First-principles data

ZnAs (Pbca), wavelength: 850, thickness: 600, diameter: 5, bias: 1.2, gap: HSE06, bands: hse06 | a photodiode's simulation (drift-diffusion, with HSE06's gap and carriers and r2SCAN's spectrum) | photodiode bandwidth: 46.93 GHz | quantum efficiency at 850 nm: 85 % | bandwidth-efficiency product: 40.05 GHz | saturation current density: 23465.4 A/cm²
orthorhombic CaSnN2 (Pca21, No. 29) | a photodiode's simulation (drift-diffusion, with HSE06's gap and AMSET on r2SCAN's bands) | photodiode bandwidth: 7.31 GHz | bandwidth-efficiency product: 7.31 GHz | saturation current density: 440.9 A/cm² | quantum efficiency at 355 nm: 100 %
La2Sn2O7 (Fd-3m), wavelength: 193, thickness: 2000, diameter: 50, bias: 3, gap: HSE06, bands: semilocal | a photodiode's simulation (drift-diffusion, with HSE06's gap and AMSET on r2SCAN's bands) | photodiode bandwidth: 5.37 GHz | quantum efficiency at 193 nm: 100 % | bandwidth-efficiency product: 5.37 GHz | saturation current density: 551.3 A/cm²
BiZn2BF4 (I-4), wavelength: 580, thickness: 600, diameter: 10, bias: 0.5, gap: HSE06, bands: semilocal | a photodiode's simulation (drift-diffusion, with HSE06's gap and AMSET on r2SCAN's bands) | photodiode bandwidth: 6.46 GHz | quantum efficiency at 580 nm: 98 % | bandwidth-efficiency product: 6.34 GHz | saturation current density: 106.6 A/cm²
RhIrSe3 (R-3), wavelength: 980, thickness: 1500, diameter: 20, bias: 2, gap: HSE06, bands: hse06, electron mobility: 90, hole mobility: 480 | a photodiode's simulation (drift-diffusion from r2SCAN+rVV10 and HSE06, with an input set by hand) (remark: with an input set by hand) | photodiode bandwidth: 12.52 GHz | quantum efficiency at 980 nm: 100 % | bandwidth-efficiency product: 12.50 GHz | saturation current density: 1540.2 A/cm²
CsZnInAs$_2$ (C2/m) | a photodiode's simulation (drift-diffusion, with HSE06's gap and carriers and r2SCAN's spectrum) | photodiode bandwidth: 3.33 GHz | bandwidth-efficiency product: 3.11 GHz | saturation current density: 757.5 A/cm² | quantum efficiency at 850 nm: 93 %
NaZn$_2$InTe$_4$ (I$\bar{4}$2m), wavelength: 470, thickness: 400, diameter: 20, bias: 0.8, gap: HSE06, bands: semilocal | a photodiode's simulation (drift-diffusion, with HSE06's gap and AMSET on r2SCAN's bands) | photodiode bandwidth: 35.18 GHz | quantum efficiency at 470 nm: 100 % | bandwidth-efficiency product: 35.13 GHz | saturation current density: 5914.5 A/cm²